{"formula": "D022 Al3V", "sg": "I4/mmm", "case": "D022 structure", "xc": "r²SCAN", "remark": "not checked against measurements", "squared Drude plasma energy (along a) [eV²]": 1.03, "squared Drude plasma energy (along c) [eV²]": 1.65}
{"formula": "beta1-NiZn", "xc": "r²SCAN", "remark": "not checked against measurements", "squared Drude plasma energy (along a) [eV²]": 30.3, "squared Drude plasma energy (along c) [eV²]": 64.7}
{"formula": "Ni2B (dinickel boride)", "sg": "I4/mcm, tetragonal", "xc": "PBEsol", "remark": "not checked against measurements", "squared Drude plasma energy (along a) [eV²]": 21.2, "squared Drude plasma energy (along c) [eV²]": 32.0}
{"formula": "CaPd2P2", "sg": "I4/mmm, tetragonal", "xc": "RPBE", "remark": "not checked against measurements", "squared Drude plasma energy (along a) [eV²]": 18.0, "squared Drude plasma energy (along c) [eV²]": 34.7}
{"formula": "alpha-molybdenum disilicide", "sg": "I4/mmm, tetragonal", "xc": "r²SCAN", "remark": "not checked against measurements", "squared Drude plasma energy (along a) [eV²]": 4.60, "squared Drude plasma energy (along c) [eV²]": 6.84}
{"formula": "NiAs-type platinum monobismuthide", "xc": "r²SCAN", "remark": "not checked against measurements", "squared Drude plasma energy (along a) [eV²]": 56.6, "squared Drude plasma energy (along c) [eV²]": 42.4}
{"formula": "L12 NbRu3", "xc": "RPBE", "remark": "not checked against measurements", "squared Drude plasma energy [eV²]": 59.3}
{"formula": "β-MgPd3", "xc": "RPBE", "remark": "not checked against measurements", "squared Drude plasma energy [eV²]": 32.3}